Computed values

We ran r²SCAN ΔSCF on r²SCAN+rVV10 geometries on a P atom (bonded to 3 Cl, and to Ru of the surface) of intact adsorbed PCl3 on pristine Ru(0001) (surface concentration Γ = 0.99 nm⁻²) (remark: not checked against measurements; at best metastable, as a reacted form is lower) and found that its P 2p3/2 BE shift from P with 3 bonded Cl neighbors in PCl$_3$ vapor (WF of the adsorbate-free surface added) is -3.47 eV, its phosphorus 2p3/2 chemical shift (initial-state part, relative to phosphorus bonded to 3 Cl in PCl$_3$ vapour, after adding the work function of the surface without adsorbates) is 0.56 eV and its final-state (FS) term of the P 2p3/2 CLS (ref. P bound to 3 Cl in PCl$_3$ gas, adsorbate-free surface WF added) is -4.03 eV.